DFT results

With r²SCAN molecular dynamics, we obtain for the recoil ejection of S from the surface of clean Mo(110) + 10.7 S/nm² (outermost surface S, 3-fold coordinated to Mo, one run after a 5.605 eV kick straight out along the normal, lateral cell area 0.84 nm², 0 K) a force pulling the S back (at 9.38 fs) of 3.71 eV/Å, a force pulling the S back (at 21.23 fs) of 3.28 eV/Å, a force pulling the S back (at 37.96 fs) of 1.54 eV/Å, a force pulling the S back (at 57.39 fs) of 0.77 eV/Å and a force pulling the S back (at 87.11 fs) of 0.29 eV/Å.